First-principles data

Crystal & Case & Theory & Remark & Thermochemical threshold energy at 0 K [eV] \\
\hline
the gas-phase dissociative ionization e⁻ + AlMe2(OMe) → AlMe(OMe) + CH3⁺ + 2 e⁻ & - & PBE0-D3(BJ)//ωB97X-D3(BJ) & not checked against measurements & 13.36 \\
gas-phase ion-pair formation e⁻ + AcOEt → OEt⁻ + CH3CO⁺ + e⁻ & parent molecule: ethyl acetate & B2GP-PLYP-D3(BJ)//ωB97X-D3(BJ) & not checked against measurements & 9.47 \\
gas-phase negative ion formation via e⁻ + WHF₂ → WHF⁻ + F & - & CCSD(T)//ωB97X-D3(BJ) & not checked against measurements; a ground state's spin is unsure & 4.59 \\
gas-phase ion-pair dissociation e⁻ + HCOOH → O₂CH⁺ (rearranged) + H⁻ + e⁻ & parent molecule: formic acid & B2GP-PLYP-D3(BJ)//ωB97X-D3(BJ) & not checked against measurements & 11.63 \\
gas-phase dissociative ionization e⁻ + ZnEt(nPr) → ZnEt⁺ + nPr + 2 e⁻ & - & B2GP-PLYP-D3(BJ)//ωB97X-D3(BJ) & not checked against measurements & 9.72 \\
the gas-phase dissociative electron attachment e⁻ + MoH2Cl4 → MoH2Cl3 + Cl⁻ & - & r2SCAN-D4//ωB97X-D3(BJ) & not checked against measurements; the neutral has a lower form & -1.42 \\
CH₂ + O⁺ + 2e⁻ channel in the electron ionization of gas-phase HCHO & - & ωB97M-V//ωB97X-D3(BJ) & not checked against measurements; unsure, as CCSD(T) disagrees & 21.49 \\
the gas-phase dissociative ionization e⁻ + TaCl5(C2H4) → TaCl4(C2H4)⁺ + Cl + 2 e⁻ & - & B2GP-PLYP-D3(BJ)//ωB97X-D3(BJ) & not checked against measurements & 10.57 \\
gas-phase dissociative attachment (e + Bi(SiH₃) → SiH₃ + Bi⁻) & - & CCSD(T)//ωB97X-D3(BJ) & not checked against measurements & 0.81 \\
gas-phase dissociative ionization e⁻ + HfCp(NH2)3 → HfCp(NH2)2 + NH2⁺ + 2 e⁻ & - & r2SCAN-D4//ωB97X-D3(BJ) & not checked against measurements & 15.27 \\
the gas-phase dissociative ionization e⁻ + EtPO3H2 → CH3CH2PO2OH⁺ (rearranged) + H + 2 e⁻ & parent molecule: ethylphosphonic acid & B2GP-PLYP-D3(BJ)//ωB97X-D3(BJ) & not checked against measurements & 12.10 \\
gas-phase ion-pair dissociation e⁻ + CHClBr → CClBr⁺ + H⁻ + e⁻ & - & PBE0-D3(BJ)//ωB97X-D3(BJ) & not checked against measurements & 12.01 \\
dissociative attachment process e + RuHF₂ → H⁻ + RuF₂ in the gas phase & - & ωB97M-V//ωB97X-D3(BJ) & not checked against measurements & 1.55 \\
e + SH → S+ + H- + e (ion-pair production, gas phase) & - & CCSD(T)//ωB97X-D3(BJ) & not checked against measurements & 13.11 \\
gas-phase ion-pair formation e⁻ + SiF4(NMe3) → SiF3(NMe3)⁺ + F⁻ + e⁻ & - & ωB97M-V//ωB97X-D3(BJ) & not checked against measurements & 8.27 \\
the gas-phase dissociative ionization e⁻ + SbOCl → SbO⁺ + Cl + 2 e⁻ & - & CCSD(T)//ωB97X-D3(BJ) & not checked against measurements & 11.36 \\